Computed values

HSE06 run on polar orthorhombic HfO2 (space group Pca21, no. 29), C-for-O substitution, charge +3, spin 1/2, on the O site with 4 Hf at a mean 2.18 Å, about C1 symmetry, nucleus: Hf with 6 O at 2.05 to 2.18 Å and 1 C at 2.35 Å, 2.35 Å from the atom with the most spin (remark: the electron may be partly the host's own; the isotropic part lacks core polarization) finished: principal component of A(¹⁷⁷Hf) with the smallest absolute value = -0.74 MHz, principal component of A(¹⁷⁷Hf) with the second-largest magnitude = 2.32 MHz, principal component of A(¹⁷⁷Hf) with the largest absolute value = 13.6 MHz